Calculated properties

DFT-r2SCAN run on Y2CF in P2/m, #10 finished: Y 4d orbital occupancy per atom = 1.7, occupied Y 4d band center relative to the Fermi level = -2.95 eV, C 2p orbital occupancy per atom = 3.4, occupied C 2p band center relative to the Fermi level = -1.94 eV, F 2p orbital occupancy per atom = 5.5, occupied F 2p band center relative to the Fermi level = -8.12 eV
DFT-r2SCAN run on ScMgPdPt in P4mm, #99 finished: Sc 3d orbital occupancy per atom = 1.8, occupied Sc 3d band center relative to the Fermi level = -2.92 eV, Pd 4d orbital occupancy per atom = 9.5, occupied Pd 4d band center relative to the Fermi level = -3.47 eV, Pt 5d orbital occupancy per atom = 9.2, occupied Pt 5d band center relative to the Fermi level = -3.67 eV
DFT-r2SCAN run on TiPd4Au4 in I4/mmm, #139 finished: Ti 3d orbital occupancy per atom = 2.6, occupied Ti 3d band center relative to the Fermi level = -2.88 eV, Pd 4d orbital occupancy per atom = 9.4, occupied Pd 4d band center relative to the Fermi level = -2.87 eV, Au 5d orbital occupancy per atom = 9.7, occupied Au 5d band center relative to the Fermi level = -4.56 eV
DFT-r2SCAN run on ZrTiGa2 in Pmmm finished: Ga 4p orbital occupancy per atom = 2.3, occupied Ga 4p band center relative to the Fermi level = -3.11 eV
DFT-r2SCAN run on Sr2(CN2)BrCl in Cm, #8 finished: C 2p orbital occupancy per atom = 1.9, occupied C 2p band center relative to the valence band maximum = -4.21 eV, N 2p orbital occupancy per atom = 4.1, occupied N 2p band center relative to the valence band maximum = -2.38 eV, Br 4p orbital occupancy per atom = 5.7, occupied Br 4p band center relative to the valence band maximum = -1.98 eV
DFT-r2SCAN run on TaPt12Sn3 in P4/mmm, #123 finished: Ta 5d orbital occupancy per atom = 3.7, occupied Ta 5d band center relative to the Fermi level = -4.74 eV, Pt 5d orbital occupancy per atom = 9.0, occupied Pt 5d band center relative to the Fermi level = -3.96 eV, Sn 5s orbital occupancy per atom = 1.4, occupied Sn 5s band center relative to the Fermi level = -8.73 eV
r2SCAN+U run on ZnMo2O4 in P-1, #2 finished: Zn 3d orbital occupancy per atom = 9.9, occupied Zn 3d band center relative to the valence band maximum = -6.68 eV, Mo 4d orbital occupancy per atom = 3.9, occupied Mo 4d band center relative to the valence band maximum = -3.90 eV, O 2p orbital occupancy per atom = 5.0, occupied O 2p band center relative to the valence band maximum = -4.94 eV
DFT-r2SCAN run on Li2EuHfF8 in I-4, #82 finished: Eu 5d orbital occupancy per atom = 0.7, occupied Eu 5d band center relative to the valence band maximum = -8.84 eV, Eu 4f orbital occupancy per atom = 7.0, occupied Eu 4f band center relative to the valence band maximum = -0.05 eV, Hf 5d orbital occupancy per atom = 1.4, occupied Hf 5d band center relative to the valence band maximum = -9.67 eV
DFT-r2SCAN run on La3Au3Si2 in Cmcm, #63 finished: Si 3p orbital occupancy per atom = 3.1, occupied Si 3p band center relative to the Fermi level = -2.42 eV
r2SCAN+rVV10 run on BiInS2 in P2_1/m, #11 finished: S 3p orbital occupancy per atom = 4.6, occupied S 3p band center relative to the valence band maximum = -3.17 eV
r2SCAN+rVV10 run on Zr(HPO4)2·H2O in P2_1/c, #14 finished: Zr 4d orbital occupancy per atom = 1.7, occupied Zr 4d band center relative to the valence band maximum = -3.68 eV, H 1s orbital occupancy per atom = 0.4, occupied H 1s band center relative to the valence band maximum = -6.68 eV, P 3p orbital occupancy per atom = 1.1, occupied P 3p band center relative to the valence band maximum = -4.94 eV
DFT-r2SCAN run on Pd3SbTe in Pmc2_1, #26 finished: Pd 4d orbital occupancy per atom = 9.3, occupied Pd 4d band center relative to the Fermi level = -3.28 eV, Sb 5s orbital occupancy per atom = 1.7, occupied Sb 5s band center relative to the Fermi level = -9.87 eV, Sb 5p orbital occupancy per atom = 3.2, occupied Sb 5p band center relative to the Fermi level = -4.05 eV
r2SCAN+U run on Ba2MnUO6 in Fm-3m, #225 finished: Ba 5p orbital occupancy per atom = 5.9, occupied Ba 5p band center relative to the valence band maximum = -12.43 eV, Mn 3d orbital occupancy per atom = 5.1, occupied Mn 3d band center relative to the valence band maximum = -2.55 eV, U 6d orbital occupancy per atom = 1.7, occupied U 6d band center relative to the valence band maximum = -4.40 eV
r2SCAN+rVV10 run on AgPuH2Br8 in P-1, #2 finished: Ag 4d orbital occupancy per atom = 9.7, occupied Ag 4d band center relative to the valence band maximum = -3.29 eV, Pu 6d orbital occupancy per atom = 2.3, Pu 5f orbital occupancy per atom = 5.0, occupied Pu 5f band center relative to the valence band maximum = -1.33 eV, H 1s orbital occupancy per atom = 0.6
DFT-r2SCAN run on ThNbC2 in Pnma, #62 finished: Th 6d orbital occupancy per atom = 2.4, Th 5f orbital occupancy per atom = 0.6, occupied Th 5f band center relative to the Fermi level = -2.09 eV, Nb 4d orbital occupancy per atom = 3.7, C 2p orbital occupancy per atom = 3.1, occupied C 2p band center relative to the Fermi level = -2.78 eV
r2SCAN+rVV10 run on Ba6P3O in Cmc2_1, #36 finished: Ba 5p orbital occupancy per atom = 5.9, occupied Ba 5p band center relative to the Fermi level = -14.19 eV, P 3p orbital occupancy per atom = 4.8, occupied P 3p band center relative to the Fermi level = -2.03 eV, O 2p orbital occupancy per atom = 5.3, occupied O 2p band center relative to the Fermi level = -3.89 eV
DFT-r2SCAN run on La2PtCu3As4 in P-4m2 finished: La 5d orbital occupancy per atom = 2.1, La 4f orbital occupancy per atom = 0.2, occupied La 4f band center relative to the Fermi level = -1.88 eV, Pt 5d orbital occupancy per atom = 9.0, occupied Pt 5d band center relative to the Fermi level = -3.48 eV, Cu 3d orbital occupancy per atom = 9.7
DFT-r2SCAN run on AgScSnSe3 in Cmcm, #63 finished: Ag 4d orbital occupancy per atom = 9.8, occupied Ag 4d band center relative to the valence band maximum = -4.15 eV, Sc 3d orbital occupancy per atom = 1.6, Sn 5s orbital occupancy per atom = 1.8, occupied Sn 5s band center relative to the valence band maximum = -6.16 eV, Sn 5p orbital occupancy per atom = 1.9
DFT-r2SCAN run on Ni2HfGa in Fm-3m, #225 finished: Ga 4p orbital occupancy per atom = 2.7, occupied Ga 4p band center relative to the Fermi level = -3.62 eV
DFT-r2SCAN run on CrRuRh2 in Pmm2, #25 finished: Cr 3d orbital occupancy per atom = 4.9, occupied Cr 3d band center relative to the Fermi level = -2.38 eV, Ru 4d orbital occupancy per atom = 7.2, occupied Ru 4d band center relative to the Fermi level = -3.13 eV, Rh 4d orbital occupancy per atom = 8.2, occupied Rh 4d band center relative to the Fermi level = -3.32 eV
r2SCAN+rVV10 run on C5H7FO4 in P21/c finished: C 2p orbital occupancy per atom = 2.4, occupied C 2p band center relative to the valence band maximum = -4.76 eV, H 1s orbital occupancy per atom = 0.7, occupied H 1s band center relative to the valence band maximum = -4.48 eV, O 2p orbital occupancy per atom = 4.4, occupied O 2p band center relative to the valence band maximum = -3.04 eV
DFT-r2SCAN run on ScPt9Sb2 in P4/mmm finished: Sb 5p orbital occupancy per atom = 3.0, occupied Sb 5p band center relative to the Fermi level = -6.21 eV
DFT-r2SCAN run on Ca2InGe2 in P4/mbm, #127 finished: Ge 4p orbital occupancy per atom = 3.4, occupied Ge 4p band center relative to the Fermi level = -2.38 eV
DFT-r2SCAN run on MgPtAsO6 in P-31c, #163 finished: O 2p orbital occupancy per atom = 4.9, occupied O 2p band center relative to the Fermi level = -3.55 eV